orthorhombic Hf0.5Zr0.5O2 between W(001) electrodes, Zr atom (bonded to 4 O at 1.99 to 2.34 Å and 1 N at 2.11 Å; bonded to the added N; 2.3 Å into the orthorhombic Hf0.5Zr0.5O2 from the electrode's outer plane that the polarization points away from) at N on O's site (1.8 Å into the orthorhombic Hf0.5Zr0.5O2 from the electrode's outer plane that the polarization points away from) in a stack | PBEsol ΔSCF on r²SCAN geometries (remark: atoms' shifts narrowly missed their lab check; one small model of the interface; without the defect, a final state screened by an electron from the metal, up to 1 eV under the poorly screened one; a final state screened by an electron from the metal, up to 1 eV under the poorly screened one) | core-level Zr 3d binding-energy shift (relative to the same atom without the defect) 0.35 eV | initial-state part of the Zr 3d shift (relative to the same atom without the defect) 0.22 eV | final-state (screening) part of the Zr 3d shift (relative to the same atom without the defect) 0.13 eV
o-Hf0.5Zr0.5O2(100) on a-SiO2, Zr atom (bonded to 6 O at 1.97 to 2.23 Å; 2.4 Å from the defect's centre; 3.8 Å into the orthorhombic Hf0.5Zr0.5O2 from the interface) at an O vacancy (charge +2; 5.9 Å into the orthorhombic Hf0.5Zr0.5O2 from the interface) in a stack | r²SCAN ΔSCF on HSE06 geometries (remark: atoms' shifts narrowly missed their lab check; one small model of the interface; the alloy is an ordered stand-in) | core-level Zr 3d binding-energy shift (relative to the same atom without the defect) 0.21 eV